Computed values

Q: What does LAK on r²SCAN geometries give for an O atom (bonded to 2 Ga and 1 Zn; 2.95 Å from the defect) at an O vacancy holding two H (charge 0; as two H on metals; the missing O was bonded to 2 Ga and 1 Zn; nearest metals Ga at 1.9 Å, Ga at 2.0 Å, Zn at 2.2 Å, Ga at 3.1 Å and Ga at 3.2 Å) in amorphous In-Ga-Zn oxide (In:Ga:Zn = 1:3:2) (remark: such values missed their lab check; a learned potential made the glass)?
A: The quadrupole coupling C_Q of ¹⁷O is 4.49 MHz.

Task: estimate the HSE06-D3(BJ)//r²SCAN+rVV10 result for the reaction H* + H* → H2(g) (recombinative desorption) at the two atoms of one dimer (Si-H and Si-H) on H-covered Si(001)-2×1, calculated in a cell of four dimers (1.18 nm² cell) (remark: not checked against measurements).
Answer: reaction energy (to the separated products) 2.20 eV, reaction energy (to the adsorbed products, before desorption) 2.12 eV and desorption energy of the gaseous product 0.08 eV

Q: What does r²SCAN+rVV10 give for a free-standing (100) film of 8 cation layers cut from non-polar orthorhombic (Pbcn) HfO2 (indexed on a 4.9 × 5.7 × 5.2 Å cell, bare) (remark: this method missed its lab check)?
A: The change from the bulk in the spacing between cation layers 1 and 2 (counted from the surface, mean of both faces) is -0.6 %, the change from the bulk in the spacing between cation layers 2 and 3 (counted from the surface, mean of both faces) is 0.3 %, the change from the bulk in the spacing between cation layers 3 and 4 (counted from the surface, mean of both faces) is 0.1 % and the change from the bulk in the spacing between cation layers 4 and 5 (counted from the surface, mean of both faces) is 0.2 %.

Task: estimate the r²SCAN+rVV10 result for an F atom (bonded to C of the surface) of reacted F2 (split into F (on Si) and CH3F (with CH3 from the slab, with no bond to the surface)) on non-crystalline SiO₂ carrying 4.1 Si-CH₃ terminations per nm² of surface (coverage 0.69 per nm²) (remark: one small patch, and a learned potential made the glass; other products may be lower).
Answer: bond length F-C (to the surface) 1.39 Å and height above the adsorbate-free surface's top heavy atom -1.6 Å

Q: What does r²SCAN+rVV10 give for the reaction OH(surface) + 1/2 Cl2(g) → Cl(surface) + 1/2 O2(g) + 1/2 H2(g) on hydroxylated wurtzite-structure ZnO(0001) with 5.6 bridging OH per nm², following replacement of 1.8 OH per nm² with Cl (1.08 nm² cell) (remark: not checked against measurements; a rebuilt layer, which a real surface needn't reach; the polar slab has an unscreened field)?
A: The mean reaction energy (from zero up to this coverage) is 0.38 eV.

Q: What does HSE06 ΔSCF on r²SCAN+rVV10 geometries give for a surface N atom (bonded to 2 H and Ga; accepting 2 H bonds from N, donating 2 H bonds to N; level with the surface's top heavy atom; one of 9 alike) of GaN(0001), with NH2 on three in four of the top Ga atoms and NH3 on the rest (remark: its lab check passed, but had no case like this; the slab has an unscreened polarization field; the slab's own field lowers the top's lines by roughly 0.2 eV against the substrate's)?
A: The core-level N 1s binding-energy shift (relative to the substrate's own line) is 0.84 eV.

Task: estimate the rev-vdW-DF2 result for the band of the scissor of NH2 bonded to Si (2 modes per cell) at the reacting site after the step N-H* + Si(nPr)Cl3 → N-Si(nPr)Cl2* + HCl on β-Si₃N₄(0001) (NH₂: 6.0 nm⁻², NH: 6.0 nm⁻²) (1.5 nm² cell) (remark: such values missed their lab check in r2SCAN+rVV10; the product may have lower forms).
Answer: harmonic wavenumber (intensity-weighted mean) 1482 cm-1

Q: What does RPBE//rev-vdW-DF2 give for the elementary step W(CH₂)(CH₃)* + * → W(CH₃)* + CH₂* on tetragonal WSi₂(112) with Si termination (remark: this method puts whole depositions too far uphill; the surface itself rearranges)?
A: The reaction energy (each species adsorbed separately) is 0.07 eV.

Task: estimate the r2SCAN result for an O atom (bonded to 2 In and 1 Ga; 4.00 Å from the defect) at interstitial H (charge +1; as a hydroxyl; nearest metals In at 2.6 Å, In at 2.6 Å, Ga at 2.8 Å, In at 2.8 Å and In at 3.2 Å) in a-InGaO (In:Ga = 3:1) (remark: not checked against measurements; a learned potential made the glass; includes a lasting rearrangement of the glass; without the cell's charged background, about 0.2 eV higher per unit of positive charge; with the core hole its sign may differ).
Answer: initial-state O 1s binding-energy shift (relative to its element's mean in the defect-free film) 0.43 eV and initial-state O 1s binding-energy shift (relative to the same atom without the defect) 0.10 eV

Task: estimate the PBEsol + Boltzmann transport with a constant mean free path result for RhZn₁₃ in #12 (r2SCAN structure, axes c < b < a) (remark: not checked against measurements).
Answer: transverse orbital magnetoresistance Δρ/ρ (averaged over three axes, with field times mean free path at 100 T nm) 2.9 %, transverse orbital magnetoresistance Δρ/ρ (averaged over three axes, with field times mean free path at 1000 T nm) 53 %, longitudinal orbital magnetoresistance Δρ/ρ (averaged over three axes, with field times mean free path at 100 T nm) 1.3 % and longitudinal orbital magnetoresistance Δρ/ρ (averaged over three axes, with field times mean free path at 1000 T nm) 25 %

Q: What does r2SCAN give for carbon at the nitrogen position (C_{N}) in BN in #216 (charge +1) (remark: such values missed their lab check, which had only other elements)?
A: The initial-state B 1s binding-energy shift from the perfect crystal (one atom 1.5 Å from the defect's centre) is -0.34 eV, the initial-state B 1s binding-energy shift from the perfect crystal (mean over 2 atoms 1.6 Å from the defect's centre) is -0.27 eV, the initial-state B 1s binding-energy shift from the perfect crystal (one atom 1.8 Å from the defect's centre) is 0.96 eV and the initial-state B 1s binding-energy shift from the perfect crystal (mean over 2 atoms 4.1 Å from the defect's centre) is 0.78 eV.

Task: estimate the ωB97X-D3(BJ) result for the reactant complex of the gas-phase abstraction Al(CH3CH(CH3)O)(CH3)2 + OH → Al(CH3CH(CH2)O)(CH3)2 + H2O (doublet).
Answer: C-H distance (bond that the reaction breaks) 1.10 Å, C-H Mayer bond order (bond that the reaction breaks) 0.96, O-H distance (bond that the reaction forms) 2.77 Å and O-H Mayer bond order (bond that the reaction forms) 0.00